First-principles data

| Formula | System | Theory | Remark | Bond length I-Hf [Å] | Height above the adsorbate-free surface's top heavy atom [Å] |
|---|---|---|---|---|---|
| dried a-SiO2 slab with a free OH coverage of 1.4 nm⁻² and strained Si exposed at the surface | I atom (bonded to Hf; one of 4 alike) of intact adsorbed HfI4, coverage 0.69 per nm² | r2SCAN+rVV10 | one small patch, and a learned potential made the glass; the surface is metastable, as it has a lower form; at best metastable, as a reacted form is lower | 2.71 | -1.3 |
| surface-hydroxylated m-HfO2(-111) (2.3 OH_t and 2.3 OH_br per nm²) | I atom (bonded to Hf) of intact adsorbed HfI4, coverage 0.76 per nm² | r2SCAN+rVV10 | at best metastable, as a reacted form is lower; a bond of the surface opens | 2.77 | 3.0 |